Computed values

r2SCAN+rVV10//rev-vdW-DF2 gives the H₂ adsorbate on the Mo(321) slab with a pre-existing adlayer of 2.4 Cp rings/nm² (A = 1.67 nm²) (remark: the same calculation in rev-vdW-DF2 missed its lab check on clean surfaces; the layer has a lower arrangement that the search missed) an adsorption energy (negative if bound) of -0.56 eV.

r2SCAN+rVV10 predicts that layered hexagonal GaN co-doped with 4.17 cat% Zn and 4.17 cat% Sn, held flat (no applied stress, one SQS realization with cell contents Ga₄₄Zn₂Sn₂N₄₈) has a mean Bader charge of Ga of 1.70 e, a mean Bader charge of Zn of 1.14 e, a mean Bader charge of Sn of 2.16 e and a mean Bader charge of N of -1.70 e.

HSE06 gives Mn in an interstitial position (Mnᵢ) in alpha-As₂Se₃ (remark: a lower state may be missing; a charge may not be stable; a further charge may be stable; this method missed its lab check) a lowest stable charge of -3 e.

HISS gives Ga vacancy point defect near the junction of InP(001) and In₀.₅Ga₀.₅As lattice-coherent with it in the plane (5.2 Å into the In0.5Ga0.5As from interface 1, at a site bonded to 4 As, Fermi level at the VBM of In0.5Ga0.5As, against α-Ga) (remark: one site in one model; a broken-symmetry spin state; a hybrid's energy for a metal is a doubtful reference; not checked against measurements) a formation energy (charge -1) of 4.71 eV.

PBEsol predicts that layered hexagonal Al₀.₇₅Sc₀.₂₅N co-doped with 4.17 cat% Zn and 4.17 cat% Hf, held flat (no applied stress, one SQS realization with cell contents Al₃₂Sc₁₂Hf₂Zn₂N₄₈) (remark: not checked against measurements) has a lattice constant a of 3.424 Å and a lattice constant c of 4.285 Å.

r²SCAN predicts that an O atom (bonded to 1 In, 1 Ga and 1 Zn; 3.20 Å from the defect) at interstitial H (charge -1; as a hydroxyl; nearest metals Zn at 2.2 Å, Ga at 2.2 Å, In at 2.7 Å, Zn at 2.8 Å and Ga at 3.1 Å) in a-InGaZnO (In:Ga:Zn = 1:2:1) (remark: such values missed their lab check; a learned potential made the glass; metals trap two of the electrons, and in HSE06 such forms are almost never as stable as charge +1) has a quadrupole coupling C_Q of ¹⁷O of 4.88 MHz and a field-gradient asymmetry η of 0.47.

r2SCAN+rVV10 gives the band of the O-H stretch of hydrogen-bonded OH bonded to two Hf (one mode per cell) at the reacting site before the step O-H* + RuCp2 → O-Ru(C5H5)* + CpH on hydroxylated m-HfO₂(1̄11) (2.3 terminal OH and 2.3 μ-OH per nm²) (simulation cell of 1.3 nm²) a mean length of the stretching bonds of 0.997 Å, a Cartesian force constant between the bond's two atoms (along the bond) of 34.4 eV/Å² and a hydrogen-bond length from H to O of 1.74 Å.

LAK on r2SCAN geometries predicts that a Ga atom (bonded to 5 O; to 4 O without the defect; 3.71 Å from the defect) at an O vacancy holding one H (charge -1; as H on metal; the missing O was bonded to 2 Ga; nearest metals Ga at 1.9 Å, Ga at 2.3 Å, Zn at 2.6 Å, Ga at 2.9 Å and Zn at 3.0 Å) in a-InGaZnO (In:Ga:Zn = 1:4:1) (remark: such values missed their lab check; a learned potential made the glass; metals trap two of the electrons, and in HSE06 such forms are almost never as stable as charge +1) has a quadrupole coupling C_Q of ⁷¹Ga of 15.3 MHz.

r2SCAN with half a core hole predicts that an O atom (neighbours Ga at 1.93 Å (which has 4 O), Zn at 1.97 Å (4 O), Ga at 2.01 Å (5 O), Zn at 2.19 Å (5 O)) in a-InGaZnO (In:Ga:Zn = 2:1:3) (non-defective cell, melt-quench realization 2, spectrum broadened by 1 eV, photon energies calibrated using the experimental ZnO peak) (remark: not checked against measurements; a learned potential made the glass) has a peak cross-section of the O K-edge absorption (1st of 2 peaks) of 1.73 Mb and a peak cross-section of the O K-edge absorption (2nd of 2 peaks) of 0.91 Mb.

PBEsol on r2SCAN geometries gives Osᵢ diffusion in MoC (P6̄m2) (remark: not checked against measurements) a migration barrier (within the (001) plane) of 1.92 eV, a upper bound on the migration barrier (in all three dimensions) of 3.88 eV, a solution energy at the highest saddle (against bulk Os) of 11.43 eV, an energy of the true interstitial above the lowest form, where it takes a host atom's site of 0.24 eV and a migration barrier as a true interstitial, never resting on a host atom's site of 1.96 eV.

HSE06 on r2SCAN geometries predicts that Si3Ge (P-4m2) with Mg on 6.25% of the Ge sites (7.5×10²⁰ cm⁻³) (ordered alloy, periodic array of neutral dopants, at the undoped r2SCAN lattice, no spin-orbit coupling) (remark: not checked against measurements; its carriers are neither clearly free nor bound; the valence band edge is ill-defined) has a theoretical mean energy of the second-lowest minority-spin impurity band in the gap (above the valence band edge) of 0.41 eV, a theoretical bottom of the second-lowest minority-spin impurity band in the gap (above the valence band edge) of 0.23 eV, a theoretical top of the second-lowest minority-spin impurity band in the gap (above the valence band edge) of 0.52 eV, a filling of the second-lowest minority-spin impurity band in the gap of 2 %, a share on Mg of the second-lowest minority-spin impurity band in the gap of 5 % and a share on Mg's neighbors of the second-lowest minority-spin impurity band in the gap of 31 %.

ωB97M-V/SMD//B3LYP-D4 predicts that Si-O bond breaking by HF₂⁻(aq) in SiO₂ modeled as a SiF₃-OSiH₃ cluster (1 extra explicit H2O, etchant concentration 1 mol/L, stepwise via adduct) (remark: this method missed its lab check; no saddle was found, so a constrained structure stands in for it; with so few waters the separated reactants lie too high, so the etchant seems too reactive) has a Gibbs energy of the first transition state relative to the separated reactants (Si-F forms and H transfer, 25 °C) of 27.3 kJ/mol.

r2SCAN ΔSCF on r2SCAN+rVV10 geometries predicts that a C atom (in a molecule with no bond to the surface; bonded to 2 H, O and C) of intact adsorbed BuOH on α-cristobalite SiO₂(101) slab terminated by 2.4 Me3SiO and 2.4 OH groups per nm² of surface (adsorption density 0.61 nm⁻²) (remark: not checked against measurements; one of several forms of this termination) has a core-level C 1s binding-energy shift (relative to C bonded to 2 H, O and C in gaseous BuOH) of -1.08 eV, an initial-state part of the C 1s shift (relative to C bonded to 2 H, O and C in gaseous BuOH) of -0.04 eV and a final-state (screening) part of the C 1s shift (relative to C bonded to 2 H, O and C in gaseous BuOH) of -1.04 eV.

PBE0-D3(BJ) on r2SCAN+rVV10 geometries gives the reaction Si-O + HF → Si-F + H-O of one molecule with one Si-O bond in a-CaMgSi₂O₆ (scission of one typical 1.67 Å bond, first shell of attacked Si: 4 O, of departing O: 2 Si + 1 Ca, O-centered angles involving this bond 88° and 111°) (remark: barely checked against measurements; a learned potential made the glass; other bonds change too; probably about 0.2 eV too low, to judge by coupled cluster on molecules; the search is unsure in glasses with a metal) a transition-state energy (relative to the free gas and the empty glass) of 0.66 eV.

r²SCAN gives a Zn atom (bonded to 5 O at 1.90 to 2.45 Å) in non-crystalline Ga-Zn oxide of metal composition Ga:Zn = 1:2 (no defects, quench #4) (remark: such values missed their lab check; a learned potential made the glass) a quadrupole coupling C_Q of ⁶⁷Zn of 35.5 MHz and a field-gradient asymmetry η of 0.78.

PBEsol on HSE06 geometries predicts that C on Si's site next to interstitial C in 4H-SiC (P63mc) (4H polytype, charge +1, spin 1/2, on the quasi-cubic site of Si, about Cs symmetry, nucleus: Si with 4 C at 1.87 to 1.89 Å, 2.75 Å from the atom with the most spin, mean of 2 alike) (remark: the isotropic part lacks core polarization) has an isotropic ²⁹Si hyperfine coupling a of -53.9 MHz and an axial ²⁹Si hyperfine coupling b (A∥ = a + 2b) of -4.72 MHz.

r2SCAN+rVV10 gives (La, P)-codoped t-HfO₂ (P42/nmc) with dopants on 3.12% and 3.12% of cation sites, respectively (no applied stress, one SQS realization with cell contents Hf₃₀LaPO₆₄) (remark: the tetragonal cell is distorted, and is tetragonal only on average) a mean Bader charge of La of 2.15 e, a mean Bader charge of Hf of 2.74 e, a mean Bader charge of P of 3.87 e and a mean Bader charge of O of -1.38 e.

r²SCAN predicts that a Ga atom (bonded to 4 O; 3.57 Å from the defect) at an O vacancy with one H 2.5 Å away (charge -1; as H on metal; the missing O was bonded to 2 In, 1 Ga and 1 Zn; the metals nearest to the vacant site are In at 1.8 Å, In at 1.9 Å, In at 2.7 Å, In at 3.3 Å and Ga at 3.6 Å) in a-InGaZnO (In:Ga:Zn = 5:1:3) (remark: not checked against measurements; a learned potential made the glass; it may ionize in a larger cell; metals trap two of the electrons, and in HSE06 such forms are almost never as stable as charge +1; without the cell's charged background, about 0.2 eV higher per unit of positive charge; with the core hole its sign may differ) has an initial-state Ga 1s binding-energy shift (relative to its element's mean in the defect-free film) of -0.22 eV and an initial-state Ga 1s binding-energy shift (relative to the same atom without the defect) of -0.08 eV.

PBE0-D4//rev-vdW-DF2 predicts that solid Os(cod)(C7H7F) (C7H7F has SMILES Cc1ccc(F)cc1) (hypothetical molecular crystal isostructural with the Ru analogue, space group P21/c, 4 f.u. per primitive cell, ordered approximation to a disordered crystal) (remark: the same calculation in rev-vdW-DF2 missed its lab check on differences between like compounds; melting and decomposition are ignored; this method overstates metal-organics' vapor pressures, on average over tenfold) has a log10 of the vapor pressure in Pa (25 °C) of -0.2, a log10 of the vapor pressure in Pa (75 °C) of 2.2, a log10 of the vapor pressure in Pa (125 °C) of 3.9, a log10 of the vapor pressure in Pa (175 °C) of 5.3 and a sublimation temperature at a vapor pressure of 1 Torr of 346 K.

harmonic transition-state theory on r2SCAN+rVV10//rev-vdW-DF2 gives the reaction HI* → H* + I* on Ir(111) precovered with 1.9 (Cp) per nm² (A = 1.61 nm²) (remark: the same calculation in rev-vdW-DF2 missed its lab check on clean surfaces' barriers; the layer has a lower arrangement that the search missed; counts from the reactant's rearranged layer; the top may be too high, as its layer is in a higher form than the reactant's; any barrier to entering the layer is left out; the saddle is mainly another motion than the bond's breaking) a log10 of the reaction probability per collision from the gas (300 °C, if the layer doesn't block it) of 0.0.

ωB97X-D3(BJ) gives gaseous MgCp(iPr) (name: (cyclopentadienyl)(isopropyl)magnesium) a zero-point energy of 4.817 eV.

PW6B95-D3(BJ)//ωB97X-D3(BJ) predicts that the exit-channel complex of the gas-phase GaF₃ + Ga(CH₃)₃ → Ga(CH₃)F₂ + Ga(CH₃)₂F ligand exchange (singlet state) (remark: not checked against measurements) has an enthalpy at 298 K relative to the separated reactants of -244.9 kJ/mol.

binary-encounter-Bethe (BEB) theory on G0W0 levels//ωB97X-D3(BJ) predicts that gaseous IrBr(CO)3 (name: bromotricarbonyliridium) (remark: not checked against measurements) has a total electron-impact ionization cross section at 10 eV of 0.321 Å², a total electron-impact ionization cross section at 12 eV of 1.57 Å², a total electron-impact ionization cross section at 15 eV of 3.86 Å², a total electron-impact ionization cross section at 20 eV of 7.51 Å², a total electron-impact ionization cross section at 30 eV of 13.4 Å² and a total electron-impact ionization cross section at 50 eV of 18.2 Å².

B3LYP-D4/C-PCM predicts that the first intermediate in the aqueous cleavage of the Si-O bond of SiF3-OAl(OH)2(H2O) (a cluster model of a silicate of Al) by HF with H3O⁺ (3 further explicit waters, etchant at 1 mol/L, its parts already together, associative path; at this point: adduct) has a Si-O distance (bond to the leaving group) of 1.601 Å.